First-principles data

With PBEsol, we obtain for tetragonal Sr2IrGaN [P4/mmm] (remark: without LO-TO splitting) a highest Γ-point phonon frequency of 820 cm^-1.